{"compound": "WSSe", "space_group": "P3m1", "system": "2D sheet, 2 layers", "method": "DFT (PBE)", "electron affinity [eV]": 3.32}
{"compound": "SrBaO₂ (110) surface", "space_group": "P4/mmm", "system": "5.4 Å film", "method": "PBE+rVV10L", "electron affinity [eV]": 1.38}